First-principles data

With HSE06 hybrid DFT, we obtain for C on O's site next to interstitial H in monoclinic HfO2 (P21/c) (charge 0, spin 1/2, on the O site with 3 Hf at a mean 2.08 Å, about C1 symmetry, nucleus: O with 4 Hf at 2.12 to 2.25 Å, 2.62 Å from the atom with the most spin) (remark: this charge is never the stable one) a N_p↑ − N_p↓ in the atom's PAW sphere of 0.017 electrons. Calculations on interstitial H next to interstitial H in β-Si3N4 (P63/m) (charge -1, spin 1/2, about Cs symmetry, nucleus: N with 3 Si at 1.71 to 1.75 Å, 1.75 Å from the atom with the most spin, mean of 2 alike, the lower in isotropic coupling's size of 2 such) with HSE06 hybrid DFT (remark: this charge is never the stable one) yield a N_p↑ − N_p↓ in the atom's PAW sphere of 0.009 electrons. With HSE06 hybrid DFT, we obtain for Fe on Si's site in alpha-quartz SiO2 (P3221) (charge -2, spin 2, about C2 symmetry, nucleus: O with 1 Si at 1.55 Å and 1 Fe at 1.95 Å, 1.95 Å from the atom with the most spin, mean of 2 alike) a N_p↑ − N_p↓ in the atom's PAW sphere of 0.034 electrons. With HSE06 hybrid DFT, we obtain for a vacancy of Al in θ-Al2O3 (C2/m) (charge +2, spin 3/2, on the Al site with 4 O at a mean 1.77 Å, about C1 symmetry, nucleus: O with 1 O at 1.32 Å and 2 Al at 1.92 to 2.10 Å, 5.35 Å from the atom with the most spin) (remark: a lower, rearranged state exists; the state is in doubt; the ground state is unsure) a N_p↑ − N_p↓ in the atom's PAW sphere of 0.252 electrons.